First-principles data

Calculations on the band of the bend of OH bonded to Ga and In (the 4th highest in wavenumber of 5 such; one mode per cell) at the reacting site after the step O-SiH2(NEt2)* + H2O → O-SiH2(OH)* + HNEt2 (earlier: SiH2(NEt2)2 binds at O-H and loses NEt2 as HNEt2) on amorphous InGaZnO<sub>4</sub> slab bearing 6.9 OH per square nanometer of surface (1.2 nm² surface cell) with r²SCAN+rVV10 (remark: not checked against measurements; one small patch, and a learned potential made the glass; the product may have lower forms) yield an infrared intensity (per cell, field normal to the surface) of 8.1 km/mol.